Computed values

* Ti(NMe2)4 adsorbed on GaN(0001), with OH on three in four of the top Ga atoms and H2O on the rest, molecular adsorption, coverage 0.95 nm⁻²: r²SCAN+rVV10 (remark: the slab has an unscreened polarization field; the surface is metastable, as it has a lower form; at best metastable, as a reacted form is lower in r2SCAN+rVV10) minimum H-bond length, surface O-H···N (H···acceptor distance) 2.23 Å, largest change in Ti-N bond length on adsorption 0.043 Å, largest change in C-N bond length on adsorption 0.011 Å